Q: What does r²SCANh give for triclinic Sn₂₄Ge₇O₃₇(CO₃) in P1 (nonmagnetic calculation)?
A: The density ρ is 5.54 g cm⁻³.

Q: What does G0W0 from r²SCAN give for rhombohedral Ge₃As₂Se₆ in R-3m?
A: The quasi-particle gap from single-shot GW is 0.52 eV.

Task: estimate the r2SCAN result for monoclinic Y-Mg-Pd compound YMg₅Pd₆ in P2/m.
Answer: net spin moment 0.00 μ_B/atom

Task: estimate the RPBE result for the (0001) surface of Ni3In2Se2 in R-3m (remark: on (0001), nearest to Ni).
Answer: DFT-RPBE H₂ dissociation barrier starting from the gas-phase molecule 0.79 eV

Q: What does r2SCAN give for the (001) surface of orthorhombic Ba2SiO4 in Pnma?
A: The surface energy is 0.65 J/m².

Q: What does r2SCAN give for hydrogen at an interstitial site (Hᵢ) in orthorhombic Mg-Ag-Hg compound MgAg₅Hg₂ in Pbam?
A: The binding energy (BE) of one additional H atom is -0.60 eV, the relaxation volume Ω_rel of an interstitial hydrogen atom is 3.9 Å^3 and the M_tot(host cell + one H atom) − M_tot(host cell) is 0.00 μB.

Task: estimate the r2SCAN result for the (1 0 0) facet of tetragonal Ca-Mg-Au compound CaMg₄Au₂ in P4₂/mnm.
Answer: surface energy 0.84 J/m²

Task: estimate the r2SCAN result for helium at an interstitial site (Heᵢ) in hematite (diiron trioxide).
Answer: M_tot(host cell + one He atom) − M_tot(host cell) 0.00 μB

Q: What does r²SCAN+rVV10 give for the (10-11) surface of AlSbO3 in R3m (remark: may be polar)?
A: The surface energy is 1.37 J/m².

Task: estimate the r2SCAN result for the (10-12) facet of hexagonal Y-Sn compound Y₅Sn₃ in P6₃/mcm.
Answer: surface energy 1.05 J/m²

Task: estimate the r2SCAN result for selenium at an interstitial site (Seᵢ) in orthorhombic zirconium indium nitride (Zr₃InN) in Cmcm.
Answer: binding energy (BE) of one additional Se atom -1.39 eV, relaxation volume Ω_rel of an interstitial selenium atom 26.8 Å^3 and M_tot(host cell + one Se atom) − M_tot(host cell) 0.00 μB

Task: estimate the r2SCAN result for thortveitite-type magnesium diarsenate.
Answer: density ρ 3.97 g cm⁻³, energy above the convex hull of competing phases -3 meV/atom and cohesive energy (E_coh) 4.69 eV per atom
Experimentally, it has a density of 4.004 g/cm³ (thortveitite type, X-ray density).

Q: What does r2SCAN give for tetragonal Ti-Mn-Bi compound Ti₄MnBi₂ in I4/mcm?
A: The formation energy from the elements is -0.30 eV per atom.

Q: What does r²SCAN+rVV10 give for monoclinic Nb₂SeF₁₄ in P2₁/c?
A: The net spin moment is 0.00 μ_B/atom.

Q: What does r²SCAN+U give for triclinic zinc nickel vanadium oxide (Zn₁₅NiV₁₆O₄₈) in P1?
A: The formation energy from the elements is -2.15 eV per atom.

Task: estimate the r2SCAN result for the (1 1 -1) facet of monoclinic cobalt titanium sulfide (CoTi₄S₈) in C2/m.
Answer: workfunction 5.19 eV